| formula | symmetry | functional | result |
|---|---|---|---|
| ZrPt$_{4}$In | Cmcm | r2SCAN meta-GGA | quadrupole coupling size (In) 318 MHz; highest NQR line (In) 52.9 MHz |
| CaZnOS | Pnma | r2SCAN meta-GGA | electron mass (along b) 0.28 m_e; electron mass (along c) 0.31 m_e; electron mass (along a) 0.39 m_e |